DFT results

formula, case, functional, remark, shift on doping of the lowest level into which the valence band edge splits (majority spin) [eV], spectral weight of the lowest level into which the valence band edge splits (majority spin) [%], shift on doping of the second-lowest level into which the valence band edge splits (majority spin) [eV], spectral weight of the second-lowest level into which the valence band edge splits (majority spin) [%]
"Sn-substituted GaN (P63mc, N-site dopant fraction 2.78%, dopant concentration 1.2×10²¹ cm⁻³)", "periodic charge-neutral doping, pristine r2SCAN lattice constants, SOC not included", LAK on r2SCAN geometries, not checked against measurements, -0.119, 79, 1.636, 11